Computed values

1. a 2-atom Nb cluster on bare AlN(10-10), lowest flat-lying form: r2SCAN+rVV10 r_min(Nb-Nb) within the cluster 2.35 Å, min. distance to a surface nitrogen atom 2.27 Å, cluster charge by Bader (QTAIM) partitioning 0.12 e, total Hirshfeld spin moment of the cluster 1.8 μ_B, cluster–support adhesion energy, E_adh (gas-phase cluster fixed in the adsorbed geometry as reference, positive for binding) 5.70 eV
2. α-cristobalite SiO2(101) surface with 4.9 single silanol groups per nm², band of the O-H stretch of hydrogen-bonded OH bonded to Mo (one mode per cell) at the reacting site before the step O-MoCl3(OH)* + H2O → O-MoCl2(OH)2* + HCl (earlier: MoCl5 binds at O-H and loses Cl as HCl, then H2O replaces the grafted group's Cl with OH, releasing HCl), 1.6 nm² surface cell: rev-vdW-DF2 average interatomic distance in the bonds that stretch 1.013 Å
3. amorphous Ga-Zn oxide (Ga:Zn = 2:1), O atom (of a hydroxyl; neighbours Ga at 1.95 Å (which has 5 O), Zn at 2.10 Å (4 O), Zn at 2.10 Å (5 O); H at 1.000 Å; 1.0 Å from the defect) at interstitial H (charge +1; as a hydroxyl; nearest metals Ga at 2.4 Å, Zn at 2.5 Å, Zn at 2.5 Å, Ga at 2.7 Å and Ga at 2.8 Å), 1 eV broadening, energy scale calibrated to ZnO's measured peak: r2SCAN with half a core hole (remark: not checked against measurements; a learned potential made the glass) O K-edge XANES peak cross-section (only peak) 1.87 Mb
4. the aqueous cleavage of the Si-N bond of SiF3-NHSi(CH3)3 (a cluster model of SiCN) by HF with H3O⁺, 3 further explicit waters, etchant at 1 mol/L, its parts already together, associative path: ωB97M-V/C-PCM//B3LYP-D4 (remark: this method missed its lab check) free energy of the pre-reaction complex with respect to the isolated reactants at 25 °C 42.3 kJ mol⁻¹, Gibbs free energy of the intermediate (adduct) relative to the separated reactants at 25 °C -29.1 kJ mol⁻¹, Gibbs energy at 25 °C of the second transition state, where the silicon–nitrogen bond breaks, referenced to infinitely separated reactants 33.3 kJ mol⁻¹, ΔGPC relative to isolated reactants (T = 25 °C) -74.4 kJ mol⁻¹